Relaxed structures from a DFT study of a Si vacancy near the interface of SiO2 on Si0.5Ge0.5(001) strained to Si

They can include metastable forms and reference structures, such as a clean host or a free molecule. Learned potentials proposed many of the starting structures, and made any amorphous part.

A periodic cell (Ge88H12O138Si177, charge -3, net moment 1 μB), relaxed in HSE06:
415
Lattice="10.8886 10.8886 0 -10.8886 10.8886 0 0.5626 0.159 30.5215" pbc="T T T"
O -8.037 8.159 0.151
O 2.852 8.156 0.15
O -2.53 2.665 0.273
O -2.527 13.555 0.274
Si 1.689 7.075 0.613
Si -6.491 15.04 0.647
Si 1.69 17.966 0.616
Si -6.961 9.312 0.651
Si 3.927 9.311 0.65
Si -9.576 12.112 0.728
Si 1.32 12.104 0.723
Si 4.398 15.042 0.651
Si -3.39 7.34 0.795
Si -1.75 9.104 0.767
Si -3.611 12.421 0.789
Si 7.272 12.422 0.79
Si -3.388 18.232 0.794
Si -1.75 19.997 0.77
Si -1.46 3.776 0.865
Si -1.453 14.663 0.866
Si 2.807 5.399 1.894
Si 2.806 16.288 1.896
Si -2.587 5.486 2.032
Ge -5.278 8.216 1.964
Ge 0.127 8.22 1.987
Ge 5.612 8.219 1.965
Si -8.088 10.867 2.028
Si 2.801 10.86 2.032
Si -2.582 16.377 2.029
Ge 0.126 19.111 1.986
Si -2.607 10.817 2.141
Si 8.274 10.817 2.144
Ge -5.186 13.671 2.064
Ge 5.697 13.668 2.068
Ge 0.091 2.618 2.191
Ge 0.106 13.507 2.183
Ge 4.195 6.771 3.342
Ge 4.198 17.653 3.342
Si 1.53 4.069 3.399
Si -9.409 9.545 3.448
Ge -6.684 12.268 3.387
Ge 4.195 12.271 3.392
Si 1.533 14.96 3.405
Si -3.892 4.147 3.491
Ge -1.184 6.783 3.456
Si -4.015 9.545 3.495
Si 1.478 9.541 3.454
Si 6.865 9.552 3.502
Si -3.883 15.037 3.487
Ge -1.184 17.677 3.46
Ge -1.268 12.153 3.585
Ge 9.598 12.16 3.595
Si -8.029 8.174 4.772
Si -2.595 8.187 4.816
Si 2.859 8.176 4.783
Si 2.862 13.644 4.826
Si -8.014 13.651 4.814
Ge -5.335 16.323 4.85
Si -2.6 19.08 4.817
Si -2.614 2.755 4.898
Ge 0.174 5.382 4.864
Ge -5.352 10.896 4.888
Ge 5.516 10.891 4.896
Si -2.579 13.653 4.877
Ge 0.172 16.273 4.866
Ge 5.544 16.31 4.861
Ge 0.136 21.697 4.944
Ge 0.145 10.806 4.955
Ge -3.922 6.811 6.244
Ge 1.554 6.804 6.243
Si -6.734 9.508 6.23
Ge -9.347 12.261 6.249
Ge 1.562 17.691 6.239
Si -1.241 4.061 6.264
Si -1.287 9.478 6.286
Si 4.124 9.53 6.255
Ge -3.915 12.265 6.276
Ge 1.533 12.265 6.275
Ge 6.901 12.287 6.309
Si -1.223 14.947 6.276
Si -6.699 14.973 6.25
Si 4.173 14.968 6.264
Ge -3.926 17.711 6.251
Si -1.297 20.385 6.286
Si -2.601 5.385 7.64
Ge 5.55 8.217 7.648
Si -8.039 10.849 7.648
Si -2.583 16.296 7.634
Ge 0.129 19.059 7.643
Ge 0.139 2.737 7.679
Si 2.875 5.421 7.664
Ge -5.321 8.206 7.653
Ge 0.14 8.172 7.663
Si 2.808 10.843 7.698
Si -2.566 10.872 7.68
Si 8.263 10.864 7.668
Ge 0.133 13.626 7.714
Ge 5.474 13.626 7.744
Ge -5.297 13.665 7.664
Si 2.851 16.296 7.676
Ge -1.253 6.758 9.034
Ge -6.691 12.246 9.027
Ge -1.259 17.677 9.049
Si 1.509 20.405 9.044
Si 1.543 4.074 9.057
Ge 4.188 6.821 9.092
Si -3.922 9.534 9.052
Si 1.42 9.568 9.103
Si 6.9 9.571 9.074
Ge -1.177 12.154 9.147
Ge 9.61 12.24 9.084
Si 1.561 14.944 9.097
Si -3.879 14.966 9.072
Si 6.948 14.961 9.059
Ge 4.199 17.685 9.077
Ge 3.987 12.306 9.179
Si -2.568 8.174 10.413
Si 8.261 8.184 10.401
Si -8.001 13.631 10.447
Ge 0.132 16.276 10.437
Ge 0.152 5.389 10.459
Si 2.82 8.242 10.452
Ge -5.298 10.899 10.453
Ge 5.475 10.907 10.464
Si -2.526 13.636 10.469
Si 8.265 13.635 10.491
Ge -5.262 16.312 10.464
Ge 5.577 16.27 10.493
Si 2.845 19.092 10.464
Ge 0.133 21.726 10.469
Ge 0.413 11.073 10.706
Si 2.529 13.539 10.726
Si -1.198 9.535 11.712
Si 9.584 9.485 11.81
Si -6.709 9.581 11.834
Ge -9.326 12.235 11.846
Si 4.136 14.913 11.83
Si -6.651 14.96 11.848
Si -1.239 4.067 11.864
Ge -3.881 6.8 11.851
Ge 1.54 6.791 11.861
Si 4.049 9.651 11.886
Ge -3.91 12.281 11.88
Ge 6.86 12.29 11.896
Si -1.103 14.866 11.894
Ge 1.545 17.644 11.853
Ge -3.877 17.698 11.893
Ge 0.663 13.377 12.857
Si -2.556 10.791 13.143
Ge 0.17 2.723 13.241
Si 2.928 5.406 13.243
Ge 0.063 8.156 13.201
Ge -5.281 8.262 13.175
Ge 5.524 8.282 13.158
Si 8.206 10.804 13.167
Ge 2.566 11.156 13.165
Si -2.481 16.253 13.236
Ge 0.067 19.003 13.194
Si -2.549 5.409 13.278
Si -8.011 10.885 13.31
Ge -5.306 13.674 13.344
Si 2.95 16.303 13.269
Ge 5.485 13.683 13.39
Ge -1.049 12.16 14.312
Si 1.508 9.45 14.528
Ge 9.602 12.134 14.489
Si 1.468 20.333 14.533
Si 1.602 4.059 14.622
Ge 4.281 6.846 14.616
Si 6.891 9.528 14.646
Si -3.92 9.555 14.615
Si 1.63 14.878 14.559
Ge 4.286 17.771 14.607
Ge -1.238 6.78 14.726
Si -3.815 15.007 14.693
Si 7.003 15.024 14.705
Ge -1.235 17.643 14.737
Ge 4.115 12.236 14.825
Ge -6.703 12.286 14.802
Si 0.082 10.708 15.818
Si -2.4 13.485 15.799
Si 0.052 21.604 15.837
Si 8.36 13.545 15.94
Ge 0.26 5.384 16.05
Si 2.807 8.156 15.957
Si 8.254 8.221 16.044
Ge 0.298 16.223 15.994
Si 2.815 19.07 15.959
Ge -5.063 5.716 16.095
Ge 5.853 5.682 16.079
Si -2.622 8.227 16.053
Ge -5.23 10.882 16.127
Si 3.021 2.986 16.199
Ge 5.627 10.89 16.167
Si 3.04 13.886 16.206
O 1.078 0.862 16.584
O 1.094 11.716 16.629
Si -0.808 3.611 17.193
Si -0.796 14.483 17.152
Si 4.254 4.59 17.325
Si -6.873 9.616 17.335
Si 3.994 9.591 17.344
Si -1.429 9.749 17.305
Si 9.431 9.74 17.324
Si -3.497 12.059 17.308
Si 4.24 15.492 17.332
Si 1.843 17.443 17.34
Si 1.857 6.561 17.368
Si 7.326 12.042 17.403
Si 0.8 2.01 17.689
O 2.295 2.65 17.69
Si 0.809 12.895 17.691
O 2.291 13.559 17.697
Ge -3.936 7.178 17.759
Ge 6.947 7.169 17.753
O 3.093 5.614 17.894
O -2.452 10.92 17.874
O 8.447 10.937 17.898
O 3.094 16.541 17.898
H -7.76 10.585 18.035
H 3.088 10.533 18.056
H -1.295 14.891 18.478
H -1.226 4.011 18.55
O -0.865 8.945 18.635
O -3.996 12.948 18.591
O -5.85 14.855 18.616
O 5.046 14.88 18.619
O -0.887 19.829 18.647
O 1.126 7.168 18.698
O 6.835 12.902 18.712
O 1.104 18.064 18.659
Si 5.348 8.544 18.874
Si -5.535 8.552 18.876
O 0.333 1.25 19.044
O 0.323 12.171 19.063
Si -4.524 14.282 19.322
O -3.317 4.473 19.434
Si -0.232 7.665 19.397
Si 6.343 14.296 19.36
O -3.325 15.373 19.441
Si -0.237 18.547 19.393
O -1.278 6.417 19.47
O -1.279 17.299 19.477
Si -2.859 6.03 19.638
Si -2.863 16.926 19.638
O -4.941 9.837 19.743
O 5.958 9.831 19.731
O -6.125 7.539 20.044
O 4.782 7.531 20.054
Si 0.057 1.257 20.621
Si 0.032 12.155 20.632
O -4.988 13.91 20.816
O 0.179 8.155 20.89
O 5.856 13.999 20.863
O 0.193 19.039 20.88
O -1.555 12.089 21.012
O 9.362 12.094 21.015
O 0.705 2.61 21.189
O -3.117 6.323 21.239
Si -5.242 10.398 21.228
Si 5.663 10.409 21.21
O -10.169 10.789 21.228
O 0.696 10.797 21.237
O 0.661 13.503 21.232
O -3.127 17.232 21.236
O -6.251 11.654 21.298
O 4.669 11.677 21.275
O 3.266 13.85 21.517
O -7.586 13.882 21.473
Si -6.3 7.669 21.644
Si 4.596 7.685 21.651
Si -6.142 13.219 21.691
Si 4.732 13.233 21.714
Si 0.044 9.445 21.842
O 7.06 10.906 21.831
Si 0.062 20.328 21.835
O 1.626 4.972 21.913
O -3.85 10.905 21.852
O 1.613 15.854 21.934
O 3.074 7.281 22.018
O 3.069 18.154 22.015
Si 1.834 3.354 22.052
O -5.934 9.193 22.073
O 4.958 9.215 22.061
O -1.539 9.706 22.089
O 9.369 9.709 22.084
Si -2.29 11.137 22.103
Si 8.617 11.139 22.097
Si 1.801 14.235 22.088
O -5.336 6.679 22.475
O 5.557 6.705 22.498
Si -3.84 6.114 22.67
Si -3.838 17.017 22.672
Si 2.352 6.088 22.827
Si 2.35 16.969 22.838
O -3.883 4.559 23.146
O -3.887 15.458 23.132
O -5.653 13.429 23.224
O 5.228 13.418 23.249
O 0.78 20.049 23.247
O 0.764 9.167 23.254
O 1.61 2.818 23.558
O 3.485 5.263 23.634
O -2.13 11.802 23.561
O 8.762 11.803 23.557
O 1.57 13.717 23.599
O 3.488 16.146 23.642
O 1.346 6.709 23.92
O -3.139 6.957 23.868
O 1.352 17.596 23.936
O -3.123 17.848 23.87
Si -4.669 14.39 24.073
Si 6.22 14.383 24.086
H 2.038 3.25 24.299
H 2.02 14.143 24.332
Si 0.676 8.082 24.437
Si 0.685 18.975 24.44
O -0.845 7.761 24.796
O -0.837 18.665 24.802
O -3.662 13.446 24.91
O 7.229 13.438 24.919
Si -2.782 12.093 24.997
Si 8.112 12.087 24.995
Si 3.941 5.115 25.162
Si -2.287 7.226 25.213
O -5.543 15.221 25.154
O 5.35 15.221 25.165
Si 3.943 15.999 25.17
Si -2.276 18.118 25.217
O 7.203 10.809 25.447
O -3.693 10.818 25.452
O 1.403 8.657 25.741
O 1.416 19.559 25.738
O 2.758 4.223 25.831
O 4.088 6.564 25.838
O 2.762 15.104 25.835
O 4.085 17.448 25.847
O -2.144 5.829 26.034
O -1.555 12.348 26.016
O 9.341 12.34 26.011
O -2.128 16.719 26.033
O -2.932 8.375 26.166
O 7.959 8.37 26.174
O -5.443 8.833 26.232
O 5.447 8.834 26.232
Si -4.001 9.563 26.438
Si 6.891 9.56 26.439
H -8.03 10.625 26.424
H 2.848 10.618 26.405
O 0.787 2.678 26.669
O 0.785 13.566 26.679
Si -6.327 7.659 26.934
Si 4.56 7.66 26.93
Si -8.728 9.444 26.942
Si 2.154 9.44 26.935
Si -0.71 2.232 27.142
Si 2.058 3.562 27.128
Si -0.713 13.122 27.148
Si 2.057 14.45 27.134
O -1.5 3.614 27.48
Si -1.888 5.194 27.502
O 3.251 8.389 27.544
O -1.5 14.506 27.488
Si -1.886 16.086 27.504
O -7.635 8.388 27.551
O -7.727 13.513 27.834
O 3.158 13.515 27.845
O -3.973 10.177 27.941
O 6.917 10.18 27.939
O -5.557 15.049 27.928
O 5.329 15.05 27.933
O -5.457 6.841 28.037
O 5.425 6.84 28.035
O 1.077 9.93 28.04
O 1.075 20.815 28.042
O 1.638 4.751 28.119
O 1.638 15.65 28.114
O -0.667 6.03 28.19
O -0.669 16.923 28.199
O -3.256 5.363 28.338
O -5.483 12.353 28.285
O 5.403 12.353 28.287
O -3.258 16.259 28.331
O -0.531 12.056 28.359
O 10.363 12.06 28.356
Si -6.289 13.728 28.537
Si 4.599 13.729 28.542
Si -4.84 16.345 28.612
Si 6.051 16.344 28.616
Si -4.718 11.123 29.027
Si 6.168 11.122 29.027
Si 0.598 5.524 29.081
Si 0.138 10.752 29.075
Si 11.029 10.755 29.074
Si 0.599 16.415 29.083
O -0.968 9.745 29.704
O 9.921 9.754 29.709
O 1.427 6.705 29.8
O -5.784 10.217 29.84
O 5.103 10.214 29.838
O 1.428 17.596 29.804
H -3.116 7.258 29.885
H -3.118 18.154 29.884
O -3.628 11.799 29.994
O 7.257 11.798 29.996
O -0.001 4.477 30.136
O -6.467 14.056 30.107
O 4.422 14.057 30.113
O 0.006 15.362 30.135
O 5.781 5.383 30.209
O 5.781 16.273 30.214
H 2.475 2.296 30.279
H 2.49 13.155 30.26
O -9.898 11.223 30.353
O 0.981 11.218 30.359
